According to DFT (r2SCAN), TaNb3N4 in P-6m2, #187 has a decomposition energy ΔEd (compound minus competing phases) of 11 meV/atom and a D(EF) of 0.06 per eV per atom.